Computed values

Compound & Space group & Case & Method & Remark & Result & measured \\
\hline
Cs$_{2}$PdSeTe & #44 & neutral Cu$_\text{i}$, 35-atom cell & HSE & - & computed widest gap near the Fermi level 1.513 eV; computed gap between filled and empty levels 0.000 eV & - \\
LiAgCl$_{2}$ & #115 & S$_\text{Cl}$, 1 in 16 & r2SCAN0 & doubtful & computed widest gap near the Fermi level 2.721 eV & - \\
Ga$_{4}$Al$_{3}$N$_{7}$ & #8 & - & HSE & - & computed widest gap near the Fermi level 3.964 eV; computed gap between filled and empty levels 3.964 eV & - \\
Ni2SiO4 & Fd-3m & Re substituting for Si, 1 in 8 & rev-vdW-DF2 & doubtful & computed widest gap near the Fermi level 0.463 eV; computed gap between filled and empty levels 0.000 eV & - \\
InAlSe$_{2}$ & #9 & - & LDA & - & computed widest gap near the Fermi level 0.616 eV; computed gap between filled and empty levels 0.616 eV & - \\
Hg$_{4}$SSe$_{2}$Te & #1 & neutral V$_\text{Se}$ (site 1 of 2), 32-atom cell & HSE & - & computed widest gap near the Fermi level 0.769 eV; computed gap between filled and empty levels 0.769 eV & - \\
CsKSeF$_{6}$ & #149 & neutral Cs$_\text{i}$, 27-atom cell & MGGAC & - & computed widest gap near the Fermi level 3.477 eV; computed gap between filled and empty levels 0.000 eV & - \\
MnTe & #119 & Se$_\text{Te}$, 1 in 16 & HSE & - & computed widest gap near the Fermi level 2.895 eV; computed gap between filled and empty levels 2.895 eV; net spin moment of the cell 0.000 μB; largest spin moment on one atom 4.612 μB & undoped MnTe (NiAs type, P63/mmc): band gap = 1.27 eV \\
α-V2O5 & Pmmn & Ta substituting for V, 1 in 8 & TPSSh & - & computed widest gap near the Fermi level 2.569 eV; computed gap between filled and empty levels 2.569 eV & undoped V2O5 (Pmmn): band gap = 2.2 eV (indirect) \\
PdSe6I2 & - & sheet & SOGGA & - & computed widest gap near the Fermi level 1.011 eV; computed gap between filled and empty levels 1.011 eV & - \\
HgZn$_{5}$Se$_{6}$ & #1 & neutral V$_\text{Zn}$ (site 1 of 5), 24-atom cell & vdW-DF2 & - & computed widest gap near the Fermi level 0.731 eV; computed gap between filled and empty levels 0.000 eV & - \\
Y$_{3}$Sc$_{2}$AlN$_{6}$ & #12 & neutral Sc$_\text{Y}$ (site 2 of 2), 36-atom cell & HSE & - & computed widest gap near the Fermi level 1.256 eV; computed gap between filled and empty levels 1.256 eV & - \\
HgZnTe$_{2}$ & #3 & Li$_\text{Zn}$ (site 2 of 2), 1 in 6 & HSE & - & computed widest gap near the Fermi level 1.096 eV; computed gap between filled and empty levels 0.000 eV & - \\
BeCdHgTe$_{3}$ & #8 & - & HSE & - & computed widest gap near the Fermi level 1.469 eV; computed gap between filled and empty levels 1.469 eV & - \\
Ga$_{3}$Al$_{5}$Sb$_{8}$ & #160 & neutral V$_\text{Ga}$ (site 3 of 3), 48-atom cell & HSE & - & computed widest gap near the Fermi level 0.244 eV; computed gap between filled and empty levels 0.000 eV & - \\
B2 BaTe & - & neutral Te$_\text{i}$, 32-atom cell & HSE & - & computed widest gap near the Fermi level 1.065 eV; computed gap between filled and empty levels 1.065 eV & - \\
CoTeBr & #8 & - & GW (G0W0 from r2SCAN) & - & computed widest gap near the Fermi level 1.614 eV; computed gap between filled and empty levels 1.614 eV & - \\
Ba$_{3}$Ti$_{2}$SnO$_{9}$ & #164 & neutral V$_\text{Ba}$ (site 2 of 2), 30-atom cell & r²SCAN & - & computed widest gap near the Fermi level 1.931 eV; computed gap between filled and empty levels 0.000 eV & - \\
MgIn$_{2}$Se$_{4}$ & #111 & neutral V$_\text{In}$, 28-atom cell & GGA-PBEsol & - & computed widest gap near the Fermi level 1.059 eV; computed gap between filled and empty levels 0.000 eV & - \\
WMo$_{3}$Se$_{3}$Te$_{5}$ & #1 & neutral Mo$_\text{Te}$ (site 2 of 5), 24-atom cell & N12-SX & - & computed widest gap near the Fermi level 0.615 eV; computed gap between filled and empty levels 0.615 eV; net spin moment of the cell 2 μB; largest spin moment on one atom 1.695 μB & - \\
RhAlCl$_{6}$ & - & Ni$_\text{Rh}$ in a sheet, 1 in 4 & r²SCAN & - & computed widest gap near the Fermi level 2.015 eV; computed gap between filled and empty levels 0.000 eV & - \\
Ga3Al4PAs6 & Cm & neutral Al-on-Ga antisite (next to 2 As and 2 P), 28-atom cell & HSE & - & computed widest gap near the Fermi level 2.111 eV; computed gap between filled and empty levels 2.111 eV & - \\
rhombohedral BaTiO$_{3}$ & - & Mo$_\text{Ti}$, 1 in 7 & LAK & - & computed widest gap near the Fermi level 2.278 eV; computed gap between filled and empty levels 0.000 eV & undoped BaTiO3 (phase not stated): band gap = 3.41 eV (polycrystal, thermal gap extrapolated to 0 K from high-temperature redox enthalpies, high-temperature equilibrium conductivity) \\
Li$_{2}$MgI$_{4}$ & #65 & Te$_\text{I}$ (5-fold site), 1 in 16 & GGA-PBEsol & - & computed widest gap near the Fermi level 2.637 eV; computed gap between filled and empty levels 0.000 eV & - \\